| Formula | Symmetry | System | Functional | Remark | Result |
|---|---|---|---|---|---|
| amorphous gallium-zinc oxide (1:2 Ga:Zn) | - | O atom (bonded to 1 Ga and 3 Zn; 2.45 Å from the defect) at interstitial H (charge -1; as H on metal; nearest metals Zn at 1.7 Å, Zn at 1.7 Å, Zn at 2.6 Å, Ga at 2.7 Å and Zn at 2.7 Å) | r²SCAN | not checked against measurements; a learned potential made the glass; usually not the lowest form at this charge; without the cell's charged background, about 0.2 eV higher per unit of positive charge; with the core hole its sign may differ | initial-state O 1s binding-energy shift (relative to its element's mean in the defect-free film) -0.21 eV; initial-state O 1s binding-energy shift (relative to the same atom without the defect) -0.51 eV |
| Zr–N bond scission in Zr(OH)₃-NHZr(OH)₃ (oxidized Zr nitride surface cluster) by aqueous HF in the presence of H₃O⁺ | - | 3 further explicit waters, etchant at 1 mol/L, its parts already together, a path on which the metal first binds the new group | ωB97M-V/SMD//B3LYP-D4 | this method missed its lab check; includes the metal's uptake of water; the metal may hold too few waters; forms with a further bridge, which can be much lower, were left out | Gibbs energy of the reactant complex relative to the separated reactants (25 °C) -206.7 kJ/mol; Gibbs energy of the second transition state relative to the separated reactants (Zr-N breaks and 2 H transfers, 25 °C) -197.3 kJ/mol; Gibbs energy of the product complex relative to the separated reactants (25 °C) -321.9 kJ/mol |
| hydroxylated rutile SnO₂(110) with 4.7 terminal and 4.7 bridging OH per nm² | - | surface O atom (bonded to 2 Sn, and to Zn of the adsorbate; 0.7 Å below the adsorbate-free surface's top heavy atom; one of 2 alike) beside the adsorbed product of the step O-H* + O-ZnEt* → (O)2Zn* + C2H6 (earlier: ZnEt2 binds at O-H and loses Et as C2H6), coverage 0.78 per nm² | r2SCAN ΔSCF on r2SCAN+rVV10 geometries | its lab check passed, but had no case like this; the product may have lower forms | core-level O 1s binding energy (from the vacuum level of the adsorbate-free surface, calibrated to one measured line) 535.44 eV; core-level O 1s binding-energy shift (relative to the substrate's own line) -0.56 eV; initial-state part of the O 1s shift (relative to the substrate's own line) -0.59 eV; final-state (screening) part of the O 1s shift (relative to the substrate's own line) 0.03 eV |
| beta-silicon nitride | P6₃/m, hexagonal | (V_N + C_Si) complex, on the N site with 3 Si neighbours at a mean 1.73 Å, net spin 0 μB at charge +1 and 1 μB at charge 0 | r²SCAN | such values missed their lab check | relaxation energy (charge +1, from the geometry of charge 0) 1.14 eV; Huang Rhys factor (charge +1, from the geometry of charge 0) 13; effective phonon energy (charge +1, along the +1/0 configuration coordinate) 82 meV; relaxation energy (charge 0, from the geometry of charge +1) 0.84 eV; Huang Rhys factor (charge 0, from the geometry of charge +1) 10; effective phonon energy (charge 0, along the +1/0 configuration coordinate) 73 meV |
| pristine Si(001)(2×1) | - | band of the bend of OH bonded to Ge (one mode per cell) at the reacting site after the step H2O(g) → OH* + H* (at neighbouring atoms of two dimers in one row (bare Ge and bare Ge)), 2.4 nm² cell | GGA-PBEsol | not checked against measurements; the product may have lower forms | infrared intensity (per cell, field normal to the surface) 32 km/mol |
| HCOOH* → CHOH* + O* step on the (101̄5) facet of Ru precovered with 1.2 DMPD per nm² | - | 1.69 nm² cell, dmpd: 2,4-dimethylpentadienyl | rev-vdW-DF2 | this method missed its lab check on clean surfaces' barriers; any barrier to entering the layer is left out | energy of the transition state relative to the gas-phase reactant -0.42 eV |
| La₂O₃ glass | - | reaction La-O + HCl → La-Cl + H-O of one molecule with one La-O bond, at one 2.41 Å bond picked as typical, with the attacked La bonded to 6 O, and the leaving O to 4 La at angles of 95°, 98° and 110° to the bond, before the molecule comes | r2SCAN+rVV10 | a learned potential made the glass | Bader charge of the attacked La 2.06 e; Bader charge of the leaving O -1.40 e |
| clean Ir(111) | - | band of the symmetric Ir-C stretch of CH bonded to two C and Ir (one mode per cell) at the reacting site before the step C5H5* + H* → CpH (earlier: CpH dissociates at a bond to H), 1.0 nm² cell | GGA-PBEsol | such values missed their lab check in r2SCAN+rVV10 | harmonic wavenumber 384 cm-1 |
| α-cristobalite SiO₂ (101) with silanol number α_OH = 4.9 nm⁻² (single silanols) | - | C atom (in C12H15HfO; bonded to 3 H and C; one of 2 alike) of the adsorbed product of the step O-Hf(MeCp)2(OMe)* + H2O + H2O → O-Hf(MeCp)2(OH)* + MeOH + H2O (earlier: Hf(MeCp)2Me(OMe) binds at O-H and loses Me as CH4), coverage 0.61 per nm² | r2SCAN ΔSCF on r2SCAN+rVV10 geometries | not checked against measurements; the product may have lower forms | core-level C 1s binding-energy shift (relative to C bonded to 3 H and C in gaseous Hf(MeCp)2Me(OMe)) 0.20 eV |
| 3C-silicon carbide | - | Fe_C, charge +3, 3 unpaired electrons, Fe relaxed off the site, like an interstitial beside a vacancy, no free-carrier scattering, 1e20 defects/cm³ | PBEsol (partly with r2SCAN force constants) + T-matrix and Boltzmann transport | the same calculation in r2SCAN missed its lab check on dopants that give free carriers; the defect's scattering is probably a little low; leaves out scattering by the defect's spin or reorientation; may not be converged in the phonon mesh; from a small supercell, whose images affect the defect strongly | reduction of the lattice thermal conductivity at 300 K 67 %; added thermal resistivity at 300 K 4.2 m K/kW |
| Tl-doped ZnO (P63mc, 2.78% of Zn sites substituted, 1.2×10²¹ cm⁻³) | - | periodic array of neutral dopants, at the undoped r2SCAN lattice, no spin-orbit coupling | HSE06 on r2SCAN geometries | not checked against measurements | calculated band gap of the undoped host 2.514 eV |
| bare GaAs(110) | - | reaction TiCl4 → TiCl3* + Cl* (dissociative adsorption), 1.35 nm² cell | r2SCAN+rVV10 | this method missed its lab check on barriers | activation barrier (from the adsorbed state) 0.18 eV; transition-state energy (relative to the separated reactants) -0.76 eV; reverse barrier 0.29 eV; overall barrier (largest rise from any state to a later one) 0.18 eV |
| TiO₂ (anatase, 16 f.u.) with Ti partially replaced by 1 Zn and 2 Sb | - | lowest arrangement found, stress-free, space group C2 | r2SCAN+rVV10 | not checked against measurements | mean bond length of Sb 1.964 Å; shortest bond of Sb 1.930 Å; effective coordination number of Sb 6; largest displacement of Sb from its ideal site 0.01 Å; mean bond length of Ti 1.947 Å; shortest bond of Ti 1.849 Å |
| Ru(CH₃CH(CH₂)CH₃)F₄(ad) → RuF₄(ad) + CH₃CH(CH₂)CH₃(ad) on RuAl(110) (Al/Ru termination) | - | - | harmonic transition-state theory on optB88-vdW//rev-vdW-DF2 | the same calculation in rev-vdW-DF2 missed its lab check on barriers | log10 of the forward rate constant in s⁻¹ (200 °C) -5.6; log10 of the forward rate constant in s⁻¹ (300 °C) -2.5; log10 of the forward rate constant in s⁻¹ (400 °C) -0.3; log10 of the backward rate constant in s⁻¹ (300 °C, per site at unit coverages) -6.0 |
| t-ZrO₂ (P42/nmc) doped with N and Cl at 1.56% and 1.56% of the anion positions, respectively | - | stress-free, Zr32O62NCl cell | r2SCAN+rVV10 | this method missed its lab check | energy relative to the polar Pca21 phase 40.0 meV per formula unit |
| a-In–Ga–Zn–O with cation ratio In:Ga:Zn = 3:2:1 | - | O atom (bonded to 2 Ga and 2 Zn; to 2 Ga and 1 Zn without the defect; 3.69 Å from the defect) at an O vacancy (charge +2; the missing O was bonded to 1 In and 2 Ga; nearest metals In at 2.3 Å, Ga at 2.3 Å, Ga at 2.4 Å, In at 2.9 Å and In at 3.4 Å) | LAK on r2SCAN geometries | such values missed their lab check; a learned potential made the glass; includes a lasting rearrangement of the glass | quadrupole coupling C_Q of ¹⁷O 2.69 MHz |
| α-aluminum oxide | - | Auᵢ, in its lowest form at each charge | HSE | a doubtful state; not checked against measurements | relaxation volume (charge -1, Fermi level at the valence band top) 26.4 Å³; relaxation volume (charge -1, Fermi level at the conduction band bottom) 18.2 Å³; slope of the formation energy with tensile biaxial strain in the (001) plane (charge -1, Fermi level at the valence band top) -705 meV/%; slope of the formation energy with tensile strain under uniaxial stress along [100] (charge -1, Fermi level at the valence band top, minimum over orientations) -331 meV/%; slope of the formation energy with tensile strain under uniaxial stress along [100] (charge -1, Fermi level at the valence band top, maximum over orientations) -185 meV/% |
| baddeleyite-type hafnia | - | (Zr_Hf + Ca_Hf) complex, charge -2 | r²SCAN | - | Bader charge of O (mean over 3 atoms 3.0 Å from the defect's centre) -1.32 e; Bader charge of Hf (one atom 3.1 Å from the defect's centre) 2.63 e; Bader charge of O (one atom 3.4 Å from the defect's centre) -1.35 e; Bader charge of O (mean over 2 atoms 3.8 Å from the defect's centre) -1.35 e; Bader charge of O (one atom 4.1 Å from the defect's centre) -1.36 e; Bader charge of O (one atom 4.2 Å from the defect's centre) -1.34 e |
| diamond-cubic germanium | Fd3̄m, cubic | (V_Ge + Sb_Ge) complex, at the measured lattice, charge 0, spin 1/2, about Cs symmetry, nucleus: Ge with 4 Ge at 2.45 to 2.49 Å, 5.98 Å from the atom with the most spin, mean of 2 alike | HSE | the isotropic part lacks core polarization | principal ⁷³Ge hyperfine value (smallest in size) -12.3 MHz; principal ⁷³Ge hyperfine value (middle in size) -12.5 MHz; principal ⁷³Ge hyperfine value (largest in size) -15.4 MHz |
| diffusion of F within the plane of the Σ3 (112)/[11̄0] symmetric tilt GB of FCC Al | - | - | RPBE | the same calculation in r2SCAN missed its lab check | energy of the substitutional F above the most stable state of F there 0.00 eV; energy of the pair of substitutional F and a vacancy on Al sites above the most stable state of F there 0.24 eV; energy of the interstitial F above the most stable state of F there 0.06 eV |
| adsorbate-free β-Ga₂O₃(010) | - | N atom (in H8NSi3; bonded to 3 Si, and to Ga of the surface) of reacted trisilylamine (split into H8NSi3 (on Ga and O) and H (on Ga)), coverage 0.73 per nm² | r2SCAN ΔSCF on r2SCAN+rVV10 geometries | its lab check passed, but had no case like this; the surface is metastable, as it has a lower form; other products may be lower | core-level N 1s binding energy (from the vacuum level of the adsorbate-free surface, calibrated to one measured line) 404.99 eV |
| cubic ordered Mg₀.₇₅Cd₀.₂₅Te | P4̄3m, cubic | Gd_Cd, an ordered alloy | r2SCAN+rVV10 | - | Bader charge of the Gd atom (defect charge +1) 1.76 e |
| Rh at the Σ19 symmetric tilt grain boundary of bcc Mo with boundary plane (116) and tilt axis [11̄0] | - | one solute atom per 0.61 nm² | GGA-PBEsol | only its sign in r2SCAN was checked against measurements | Rice-Wang change in the work of separation per solute atom (negative if embrittling) (solute left where the cleavage finds it) 0.13 eV |
| Nb₂O₅ glass | - | one triplet O2 molecule, at one cell's bottleneck, in a ring of 7 Nb and 7 O atoms, centred 2.05 Å from the nearest atom of the undisturbed glass, closest contact O to O 2.31 Å | rev-vdW-DF2 on r2SCAN+rVV10 geometries | not checked against measurements; a learned potential made the glass; bonds of the glass change; the search can miss sites where the gas takes an electron or reacts | barrier to permeation (highest point of the easiest path through the glass, relative to the free gas) 1.55 eV; barrier to diffusion (highest point of the easiest path through the glass, relative to the lowest site) 1.76 eV |